{"formula": "an O vacancy with added N near the interface of amorphous SiO2 on amorphous InGaZnO4", "case": "3.1 Å into the amorphous InGaZnO4 from interface 2", "xc": "HSE", "remark": "one site in one model; this method missed its lab check", "isotropic hyperfine coupling constant A_iso of the 14N nucleus with the most spin density, charge state 0 [MHz]": 30.0}
{"formula": "oxygen vacancy with an added nitrogen atom near the interface of monoclinic HfO2(001) deposited on amorphous SiO2", "case": "2.5 Å into the monoclinic HfO2 from interface 1", "xc": "HSE", "remark": "one site in one model; this method missed its lab check", "isotropic hyperfine coupling constant A_iso of the 14N nucleus with the most spin density, charge state +2 [MHz]": 26.7}
{"formula": "Al_Si near the Si3N4/Al0.25Ga0.75N heterointerface on the polar faces", "case": "1.7 Å into the amorphous Si3N4 from interface 1, the metal face, (0001), of Al0.25Ga0.75N against Si3N4, at a site bonded to 4 N", "xc": "HSE", "remark": "one site in one model; this method missed its lab check", "isotropic hyperfine coupling constant A_iso of the 14N nucleus with the most spin density, charge state 0 [MHz]": 20.4}